Simulation summary

BaCu2PAs (space group I4mm), (100) surface, 8.2 Å film
functional: PET-MAD-S 1.6 (machine-learned potential)
surface energy γ: 0.76 J m-2

wurtzite InSb (space group No. 186), (10-10) facet, film thickness 15.9 Å
functional: hybrid DFT (HSE06)
ionization potential: 4.86 eV
measured: InSb (F-43m): ionisation energy 4.77 eV (photothreshold)

Ag3 As1 Ca3 P2 (space group No. 189)
functional: DFT (PBEsol)
lowest zone-centre optic mode frequency (negative when imaginary): 82.65 1/cm

Al9 Nb1 Ta1 Ti1 (space group No. 42)
functional: SCAN
DOS near EF (about ±0.4 eV): 0.258 states/eV per atom